InGaZnO4 in the amorphous state, Ga atom (bonded to 4 O at 1.81 to 1.90 Å) (the lower in coupling of 2 such), non-defective cell, melt-quench realization 5 by r²SCAN (remark: such values missed their lab check; a learned potential made the glass) => ⁷¹Ga quadrupolar coupling constant C_Q -13.4 MHz, electric field gradient asymmetry parameter 0.60
Ga2O3 in the amorphous state, Ga atom (bonded to 4 O at 1.84 to 1.87 Å), non-defective cell, melt-quench realization 1 by r²SCAN with semicore states (remark: such values missed their lab check; a learned potential made the glass; the sign means little, as η is near 1) => ⁷¹Ga quadrupolar coupling constant C_Q 14.4 MHz
amorphous In-Ga-Zn oxide (In:Ga:Zn = 2:1:1), Ga atom (bonded to 4 O; 2.43 Å from the defect) at interstitial H (charge +1; as a hydroxyl; nearest metals Zn at 2.3 Å, Ga at 2.4 Å, Zn at 2.9 Å, Zn at 3.0 Å and In at 3.0 Å) by r²SCAN (remark: such values missed their lab check; a learned potential made the glass; the structure isn't a minimum in HSE06; the sign means little, as η is near 1) => ⁷¹Ga quadrupolar coupling constant C_Q -10.1 MHz, electric field gradient asymmetry parameter 1